Calculated properties

compound, space group, system, theory, remark, result
GaN (gallium mononitride), "P6₃mc, #186", "N primary knock-on atom (PKA), wurtzite structure, bonded to 4 Ga, 192-atom cell at 0 K, kicked along [-0.37 1 -0.63 0.32], 20° from pointing at a bonded neighbour, on a line that passes 0.7 Å from the Ga atom 1.8 Å ahead, one trajectory after a recoil of 29.7 eV", r2SCAN molecular dynamics, may depend on the k-points and the cell's size, potential energy relative to the perfect crystal at 26.46 fs 14.61 eV; potential energy relative to the perfect crystal at 38.42 fs 17.75 eV; potential energy relative to the perfect crystal at 58.59 fs 20.23 eV; potential energy relative to the perfect crystal at 88.31 fs 22.87 eV; potential energy relative to the perfect crystal at 132.05 fs 21.93 eV; potential energy relative to the perfect crystal at 195.97 fs 15.67 eV
gaseous Si(OMe)3(OiPr), -, name: isopropoxytrimethoxysilane, binary-encounter-Bethe (BEB) theory on G0W0 levels//ωB97X-D3(BJ), this method missed its lab check, maximum total electron ionization cross section σ_max 27.2 Å²
rocksalt lead monoselenide, -, "Ru interstitial (Ruᵢ), with the pure elements as reservoirs", r2SCAN+rVV10 with HSE06 band edges, a lower state may be missing; not checked against measurements, formation energy with the Fermi level at midgap 2.87 eV; preferred defect charge q with the electron chemical potential at mid-gap 1 e
Ru (elemental ruthenium), "P6₃/mmc, #194", "Mo-F complex (substitutional Mo and off-center substitutional F on two Ru sites), 96-site supercell", PBEsol on rescaled r2SCAN geometries, "not checked against measurements; may include binding to the vacancy beside F; the interaction reaches far, so further shells and periodic images may matter; only an order of magnitude, with no vibrational entropy", log10 of the equilibrium association constant K = [XY]/([X][Y]) in dilute solution at 100 °C (pair and free-solute concentrations per host atom) 6.5; log10 of the equilibrium association constant K = [XY]/([X][Y]) in dilute solution at 400 °C (pair and free-solute concentrations per host atom) 3.8